| Compound | Symmetry | System | Functional | Remark | Result |
|---|---|---|---|---|---|
| SnGe | #186 | (101̄0) facet, H-capped slab of thickness 7.5 Å | PBE+D3 | - | γ (relative to bulk and molecular H₂) 0.464 J m-2 |
| Cd2Zn3S3Te2 | R3m | - | SevenNet-l3i5 (machine-learned potential) | - | Hill shear modulus 16.04 GPa; Young's modulus (Voigt–Reuss–Hill average) 43.41 GPa; elastic stiffness coefficient c11 67.40 GPa; elastic stiffness coefficient c12 40.60 GPa; elastic stiffness coefficient c13 34.53 GPa; elastic stiffness coefficient c33 92.18 GPa |
| Sb₄SSeTe₄ | #12 | nanosheet, 2L | r2SCAN+D3(BJ) | - | electron affinity 4.2 eV |
| ZrHfSe₄ | #12 | - | rev-vdW-DF2 | doubtful: it includes the strain energy of another functional's geometry | formation enthalpy -1.4 eV per atom |
| Ge₂SSe | - | nanosheet | PBEsol | - | valence band maximum below the vacuum level 4.4 eV |
| ScLiTeSe | #160 | - | PET-OMat-S+D3(BJ) (machine-learned potential) | doubtful: the cell and its end members may not have kept one structure | ΔE_mix vs. R3m LiScTe₂ and R3m LiScSe₂ 4.530 meV/atom |
| ilmenite-type LiAsO₃ | - | - | PBE | - | formation enthalpy -1.6 eV per atom |
| HgBaO₂ | #166 | (112̄0) facet, t_film = 8.4 Å | HSE06@PBE | - | valence band maximum below the vacuum level 5.4 eV |
| Cd₃F₂Br₂Cl₂ | #69 | - | r2SCAN | - | average volume per atom 29 Å³/atom |
| MgGeN₂ | #156 | (112̄0) facet, t_film = 6.4 Å | PBE0@PBE | - | electron affinity 3.3 eV |
| TaCu | R-3m | (11-20) surface, 6.9 Å film | PBEsol | - | surface energy per unit area 2.2 J m-2 |
| PbSrCl₄ | - | (112̄0)-oriented slab, slab thickness ca. 8 Å, Miller indices {110} in the underlying cubic lattice, Hg substitution at the outermost Pb positions | PBE | - | computed band gap 2.3 eV |